First-principles data

When CsCl-type CsBr (space group Pm-3m) is calculated with r²SCAN and r²SCAN+rVV10, the εs is 6.4. Experiment gives it a static permittivity of 6.66 (CsCl type).
When CaMnP4O12 (space group C2/c, #15) is calculated with r²SCAN+U and HSE06, the εs is 5.6.
We ran r²SCAN and r²SCAN+rVV10 on CsPt2Se3 (space group R-3m, #166) and found that its εs is 10.2.
We ran r²SCAN and r²SCAN+rVV10 on β-TeO2 and found that its εs is 13.4. When TeO2 (P41212) is measured, the static permittivity is 23.4 (single crystal, 298 K).
When MgMnGa4Se8 (space group P-4, #81) is calculated with r²SCAN+rVV10 and HSE06, the εs is 8.8.
When Na2Se2 (space group P6_3/mmc, #194) is calculated with r²SCAN and r²SCAN+rVV10, the εs is 8.0.
When TmCrO4 (space group I4122) is calculated with r²SCAN+U and HSE06, the εs is 14.2.
When Ca5Ge2N6 (space group C2/c) is calculated with DFT (r2SCAN), the εs is 20.6.
When Y4AgBiS8 (space group R3m, #160) is calculated with r²SCAN and r²SCAN+rVV10, the εs is 13.4.
When Ag(NH3)Br (space group P21/m) is calculated with r²SCAN and r²SCAN+rVV10, the εs is 6.6.
When Sr2ZnBiSb (space group Cmc21) is calculated with r²SCAN and r²SCAN+rVV10, the εs is 17.6.
When BeSnP2 (space group I-42d) is calculated with DFT (r2SCAN), the εs is 11.8.